{"formula": "Ca2MgO3", "sg": "P-3m1", "xc": "PBEsol+D3(BJ)", "elastic constant C13 [GPa]": 71.58, "elastic constant C33 [GPa]": 262.3, "elastic constant C44 [GPa]": 99.77, "Poisson's ratio (Hill average)": 0.219, "longitudinal speed of sound in a polycrystal [km/s]": 8.465, "transverse speed of sound in a polycrystal [km/s]": 5.079}